Calculated properties

an extra K atom in fluorosilicate glass (SiOF) with 7% F, Fermi level at mid-gap / DD-PBE0 on r²SCAN geometries (remark: not checked against measurements; the glass is a bond-switching model) / lowest-energy charge state: 1 e